DFT results

- Pd4In3Ga [R3]: r²SCAN interband ε2 (0.5 eV) 69, interband ε2 (0.75 eV) 30, interband ε2 (1 eV) 21, interband ε2 (1.25 eV) 23, interband ε2 (1.5 eV) 28, interband ε2 (2 eV) 23